Computed values

Q: What does OFR2 give for a B_i[0] center in CaB2NbO6 in R-3, no. 148 (40-atom supercell)?
A: The density of states N(E) averaged over approximately EF ± 0.4 eV is 0.374 states/eV per atom.